Formula & System & Functional & Remark & Closest approach of the molecule's H to any inhibitor O atom [angstrom] & Ru height of the precursor above the pristine layer's top heavy atom [angstrom] & net Bader charge on the adsorbed molecule [e] \\
\hline
methylated amorphous SiO$_{2}$ as a model for SiOCH, with 2.8 Si–CH$_{3}$ nm⁻² and 1.4 OH nm⁻² & tricarbonyl(2,3-dimethylbutadiene)ruthenium adsorbed on a full inhibitor layer of acetic acid (bound by AcOH + OH* → C2H3O2* + H2O; 0.7 per nm²), 1.45 nm² supercell & r²SCAN+rVV10 & one patch of a glass that a learned potential made; the slab may have a lower form & 2.36 & 1.1 & 0.01 \\